Calculated properties

Crystal; Space group; Case; Functional; Calculated Eg [eV]; experiment
monoclinic La8P4Se2S; C2/m, no. 12; -2.4% uniaxial strain along [010]; HSE06; 0.00; -
Ga3AlSe3S; P3m1; at 4.5 GPa; TPSSh; 1.29; -
orthorhombic KO; Cmce, no. 64; +0.75% uniaxial strain along [100]; HSE06; 3.98; -
triclinic SrCaPd2CuGe3; P1, no. 1; +2% uniaxial strain along [001], other dimensions held; PBEsol; 0.00; -
tetragonal Li2ZnGeS4; I-42m, no. 121; -; PBE0; 4.12; Li2ZnGeS4 (β, monoclinic, Pc): band gap = 3.49 eV
triclinic C9H5N; P-1, no. 2; -; HLE16; 3.11; -
monoclinic C6H21AlN3P; Cc, no. 9; -; HSE06+D3(BJ); 5.85; -
triclinic C14H14N4O6; P-1, no. 2; -; PBEsol+D3(BJ); 1.82; -